Calculated properties

| Compound | Space group | Method | E$_{f}$ [eV atom⁻¹] | lab value |
|---|---|---|---|---|
| cubic Co$_{4}$TaMg | F-43m | r2SCAN | 0.0 | - |
| hexagonal Bi$_{2}$IrHf$_{6}$ | P-62m | r2SCAN | -0.4 | - |
| trigonal Sn$_{4}$Pd$_{9}$Sr$_{2}$ | P-3m1 | r2SCAN | -0.6 | - |
| orthorhombic CoMnB | Pmma | r2SCAN | -0.4 | - |
| monoclinic LaSrI$_{4}$ | C2/c | r²SCAN+rVV10 | -1.8 | - |
| monoclinic ScCuEuS$_{3}$ | P2$_{1}$/m | r2SCAN | -1.8 | - |
| monoclinic PdAg$_{5}$Se$_{5}$ | C2/m | r2SCAN | -0.1 | - |
| monoclinic CuTlKBr$_{4}$ | P2$_{1}$/m | r²SCAN+rVV10 | -1.0 | - |
| triclinic BiEu$_{3}$O$_{7}$ | P-1 | r2SCAN | -2.5 | - |
| monoclinic Rh$_{4}$Ni$_{3}$Cr$_{2}$ | C2/m | r2SCAN | 0.0 | - |
| rhombohedral RbBrO$_{3}$ | R3m | r2SCAN | -0.7 | formation enthalpy -367.3 kJ/mol |
| orthorhombic SrCoAsO$_{5}$H | P2$_{1}$2$_{1}$2$_{1}$ | r²SCAN+U | -2.0 | - |
| orthorhombic TeSe | Pmmn | r²SCAN+rVV10 | 0.1 | - |
| cubic Al$_{5}$MgS$_{8}$ | F-43m | r2SCAN | -1.2 | - |
| C3H5LiO4 | P21/c | r²SCAN+rVV10 | -0.9 | - |
| hexagonal InCuNb$_{4}$C$_{2}$ | P-6m2 | r2SCAN | -0.4 | - |